rev-vdW-DF2//r2SCAN+rVV10 gives the reaction Zr* + 4 F* + HBr(g) → ZrF3Br(g) + HF(g) at the added Zr atom (originally bonded to 6 F) on β-ZrF<sub>4</sub>(100) with one added ZrF<sub>4</sub> unit (1.54 nm² surface cell) (remark: r2SCAN+rVV10 missed its lab check on which materials etch) an overall reaction energy per atom removed of 1.57 eV.